{"compound": "ZrBa6O8", "space_group": "I4/mmm", "system": "strontium at the barium position (Sr(Ba)), 1 out of 12", "method": "DFT-r2SCAN", "unit cell dimension a [Å]": 7.583, "c-axis length [Å]": 10.73, "mean dopant–neighbour distance over the 6 closest atoms [Å]": 2.633, "relative variation of the volume per atom [%]": -1.312}
{"compound": "Cd6S5Se", "space_group": "P2/m", "system": "bromine at the selenium position (Br(Se)), 1 out of 4", "method": "DFT-r2SCAN", "unit cell dimension a [Å]": 6.746, "unit-cell edge length b [Å]": 3.887, "c-axis length [Å]": 9.533, "mean dopant–neighbour distance over the 6 closest atoms [Å]": 2.923, "relative variation of the volume per atom [%]": 0.506}
{"compound": "NiRuMo2", "space_group": "P4/mmm", "method": "DFT-r2SCAN", "unit cell dimension a [Å]": 3.788, "c-axis length [Å]": 3.820}
{"compound": "AlCo3", "space_group": "Fm-3m", "method": "DFT-r2SCAN", "unit cell dimension a [Å]": 5.655}
{"compound": "In2ScYN4", "space_group": "C2/m", "system": "germanium at the indium position (Ge(In)) (site 2 of 2), doped with 12.5% germanium", "method": "DFT-r2SCAN", "unit cell dimension a [Å]": 21.52, "unit-cell edge length b [Å]": 3.299, "c-axis length [Å]": 5.747, "mean dopant–neighbour distance over the 6 closest atoms [Å]": 2.205, "relative variation of the volume per atom [%]": -1.173}
{"compound": "In2Cu17", "space_group": "R-3m", "system": "nickel at the copper position (Ni(Cu)) (14-fold site), 1 out of 34", "method": "DFT-r2SCAN", "unit cell dimension a [Å]": 8.281, "c-axis length [Å]": 12.38, "mean dopant–neighbour distance over the 14 closest atoms [Å]": 2.667, "relative variation of the volume per atom [%]": -0.354}
{"compound": "In2MgSr8", "space_group": "Immm", "system": "tin at the indium position (Sn(In)), 1 out of 6", "method": "DFT-r2SCAN", "unit cell dimension a [Å]": 5.723, "unit-cell edge length b [Å]": 9.719, "c-axis length [Å]": 16.50, "mean dopant–neighbour distance over the 10 closest atoms [Å]": 3.673, "relative variation of the volume per atom [%]": -0.479}
{"compound": "SrBa2S3", "system": "film, in (100) orientation,, approximately 11 Å thick, {110} in cubic notation", "method": "DFT-PBEsol", "unit cell dimension a [Å]": 6.230, "unit-cell edge length b [Å]": 13.20, "mean NN distance [Å]": 2.977, "z_max − z_min of the atomic positions [Å]": 8.687}